Simulation summary

C2H12F6N2Si (methylammonium hexafluorosilicate) [C2/c]; HSE06 hybrid DFT; calculated band gap: 9.1 eV
Sr2Mg2Ni15 [R-3m]; r2SCAN meta-GGA; electrons per atom (filled shells, Ni 3d): 8.9; band centre from the Fermi level (filled shells, Ni 3d): -1.91 eV
RbNp2Cl6 [P-1]; HSE06 hybrid DFT; calculated least direct gap: 2.33 eV
natalyite (NaVSi2O6); r²SCAN+U shifted to the HSE06 gap; refractive index at long wavelengths: 1.72; electronic permittivity: 2.95; refractive index at 589 nm: 1.74; birefringence at long wavelengths: 0.060; birefringence at 589 nm: 0.068; Abbe number: 49